Simulation summary

Formula & Space group & Case & Method & Remark & Result \\
\hline
Y$_{2}$GeCl$_{2}$ & - & freestanding sheet & r2SCAN meta-GGA & - & calculated largest gap near E$_{F}$ 0.389 eV; calculated energy gap between occupied and unoccupied states 0.389 eV \\
AgZn$_{2}$AlO$_{4}$ & I$\bar{4}$2m, tetragonal & Pb-for-Al substitution, 1 out of 4 & DD-r2SCANH & doubtful & calculated largest gap near E$_{F}$ 0.923 eV \\